Calculated properties

Ti₃Au contact on 3C-SiC(001) by r2SCAN with HSE06 band edges (remark: this method failed its lab check) → electron Schottky barrier 0.49 eV, hole Schottky barrier 1.73 eV
TaPt3 on InAlAs2(110) by r2SCAN with HSE06 band edges (remark: this method failed its lab check) → electron Schottky barrier 0.63 eV, hole Schottky barrier 0.73 eV
Al on top of a-Al₂O₃ by r2SCAN (remark: a learned potential made the glass; this method failed a lab check: effective work function on HfO₂) → effective workfunction Φ_eff 3.763 eV
Os contact on AlN(0001) by r2SCAN → interfacial energy σ 3.35 J m-2